hexamethyldisiloxane adsorbed on bare Cu(111), coverage 0.67 per nm², intact by rev-vdW-DF2 (remark: the same calculation in r2SCAN+rVV10 missed its lab check) → adsorbate binding energy Eb (more negative = stronger binding) -0.57 eV
decomposition of chemisorbed or physisorbed CH2NH2 to surface-bound CHNH2 and H on Ni/Si-terminated NiSi(111) by rev-vdW-DF2 (remark: this method missed its lab check) → activation barrier relative to the adsorbed reactant 1.32 eV
180° DW on (11-20) in wurtzite-type BeO, armchair boundary between domains of opposite polarity by DFT-r2SCAN (remark: not checked against measurements) → DW energy 245.8 mJ/m², domain-wall migration barrier per unit area 295.1 mJ/m², difference in polarization between the domains on either side of the wall 247.8 μC/cm²
diiridium phosphide [Fm-3m], single-crystalline, (111) top surface, in-plane current with I ⟂ [10-1], specularity parameter p = 0 at all surfaces by r2SCAN + a Boltzmann size-effect model (remark: not checked against measurements; its bulk resistivity comes from a calculation that missed its lab check; the lattice has imaginary phonons at 295 K in one or more functionals) → thin-film resistivity at 295 K and 5 nm thickness 13.3 uOhm cm, thin-film resistivity at 295 K and 10 nm thickness 8.84 uOhm cm, thin-film resistivity at 295 K and 20 nm thickness 6.35 uOhm cm
Ga/Nb co-doped tetragonal HfO2 (P42/nmc) with 12.5% Ga and 12.5% Nb on the cation sites, 0 GPa, Hf24Ga4Nb4O64 quasirandom supercell, single configuration by DFT-HSE06 (remark: the same calculation in r2SCAN+rVV10 missed its lab check; the tetragonal cell is distorted, and is tetragonal only on average; the cell is held, and may deform if free; linear only in small fields) → mean static relative permittivity at constant strain 36.5, smallest principal static relative permittivity, strain-clamped 17.5, intermediate principal static κ at fixed strain 41.4, largest principal static dielectric constant at fixed strain 50.7
aqueous cleavage of the Si-Si bond of Si(SiH3)(PH2)(OH)-SiH3 (a cluster model of silicon with phosphorus) by water, associative mechanism, in pure water, 3 extra water molecules treated explicitly by LC-ωPBE-D3(BJ)/SMD//B3LYP-D4 (remark: this method missed its lab check; the change with temperature is unreliable) → log10 of the reaction rate per bond in 1/s from the Eyring equation for pure water at 80 °C -6.5, log10 of the reaction rate per bond in 1/s from the Eyring equation for pure water at 160 °C -4.6
cell of 8 TiO2 units in the α-PbO2 structure with 2 Ti exchanged for La and 2 O for Cl, relaxed to zero stress, lowest-energy configuration sampled by DFT (LDA) (remark: the same calculation in r2SCAN+rVV10 missed its lab check; the rutile cell is probably only metastable; the rutile cell is partly reconstructed; the α-PbO2-type cell is partly reconstructed; these methods wrongly put other TiO2 phases below rutile; the α-PbO2-type cell's phonons weren't tested) → relative energy (rutile = 0) -153.2 meV per formula unit
vacancy left by removing one Si atom from the Sc/Si-terminated (001) surface of CrB-type ScSi, without surface reconstruction by r2SCAN + transition-state theory with r2SCAN vibrations (remark: this method missed its lab check on pure metals' adatoms; may include the magnetism of the slab's underside; uses lower magnetic states in which it wasn't relaxed) → log10 D of the defect itself, not weighted by its concentration, in cm²/s at 300 °C along [100] -14.3, lg(δD) for surface mass transport parallel to [100], δD in cm³/s, T = 100 °C, stoichiometric crystal -39.9, lg(δD) for surface mass transport parallel to [100], δD in cm³/s, T = 300 °C, stoichiometric crystal -29.4, lg(δD) for surface mass transport parallel to [100], δD in cm³/s, T = 400 °C, stoichiometric crystal -26.5
amorphous InGaZnO4, In atom (neighbours O at 2.03, 2.04, 2.05 and 2.09 Å; nearest metal Ga at 3.24 Å; 5.73 Å from the defect) at an O vacancy (charge +1; the missing O was bonded to 2 In, 1 Ga and 1 Zn; nearest metals In at 2.0 Å, Zn at 2.2 Å, Ga at 2.3 Å, In at 2.8 Å and Zn at 3.2 Å) by DFT-r2SCAN (remark: not checked against measurements; a learned potential made the glass; it may ionize in a larger cell; this method's Ga and In couplings were 30 to 70% too small in two measured radicals; the isotropic part lacks core polarization; this form is never the stable one in HSE06) → ¹¹⁵In isotropic hyperfine coupling constant 64.0 MHz, smallest-magnitude principal value of the ¹¹⁵In hyperfine tensor 63.2 MHz, intermediate-magnitude principal value of the ¹¹⁵In hyperfine tensor 63.6 MHz, principal hyperfine parameter Aii of ¹¹⁵In (largest in magnitude) 65.1 MHz
e + COCl2 → O + CCl2+ + 2e (dissociative ionization, gas phase) by CCSD(T)//ωB97X-D3(BJ) (remark: not checked against measurements) → thermochemical onset at 0 K 16.33 eV
NH adsorbed on Si-terminated tetragonal MoSi2(112) precovered with 16.9 Si per nm², 1.24 nm² cell by rev-vdW-DF2 (remark: the surface itself rearranges; the layer rearranges into a lower form than its reference) → q_Bader(ads) -1.49 e, change in work function due to adsorption -0.17 eV, highest-frequency harmonic mode of the adsorbate 3407 1/cm
rutile titania [P4_2/mnm], Ag-on-Ti substitution, net spin moment: 0 μB for charge +1, 1 μB for charge 0 by HISS (remark: the same atoms are lower as another defect; depends on the cell's size; such values missed their lab check) → E(q = +1, Req of q = 0) − E(q = +1, Req of q = +1) 0.92 eV, Huang–Rhys factor S for relaxation in charge state +1 from the geometry of charge state 0 14, energy of the effective phonon mode at charge +1, 1D configuration coordinate for the +1/0 transition 57 meV, E(q = 0, Req of q = +1) − E(q = 0, Req of q = 0) 1.04 eV, Huang–Rhys factor S for relaxation in charge state 0 from the geometry of charge state +1 16, energy of the effective phonon mode at charge 0, 1D configuration coordinate for the +1/0 transition 59 meV
N2H4 adsorbed on Ru(0001) precovered with 2.5 acac per nm², 1.59 nm² cell, acac: acetylacetonate by rev-vdW-DF2 (remark: this method missed its lab check on clean surfaces; the clean surface's cell may differ in width) → coverage-induced change in adsorption energy from the clean surface (positive if weaker) -0.54 eV
clean (10-10) surface of InN, reaction Ge (adatom) + In (top layer) → Ge (top layer) + In (adatom) (an adatom's exchange into the top layer), 1.61 nm² surface cell by HSE06-D3(BJ)//r2SCAN+rVV10 (remark: not checked against measurements) → reaction energy -1.04 eV
a-InGaZnO (In:Ga:Zn = 1:3:2), Ga atom (neighbours O at 1.81, 1.83 and 1.88 Å; H at 1.56 Å; nearest metal Ga at 3.02 Å; 1.56 Å from the defect) at an O vacancy holding one H (charge +1; as H on metal; the missing O was bonded to 2 Ga and 1 Zn; nearest metals Ga at 1.7 Å, Zn at 1.9 Å, Ga at 2.1 Å, Ga at 2.9 Å and In at 3.5 Å) by HSE06 ΔSCF on r2SCAN geometries (remark: not checked against measurements; a learned potential made the glass; without the cell's charged background, about 0.2 eV higher per unit of positive charge) → Ga 2p core-level shift (CLS) from the mean Ga binding energy in the pristine film -0.03 eV
the gas-phase dissociation Ag(O2CH)⁺ → Ag⁺ + O2CH by ωB97M-V//ωB97X-D3(BJ) (remark: not checked against measurements) → dissociation energy at 0 K 1.20 eV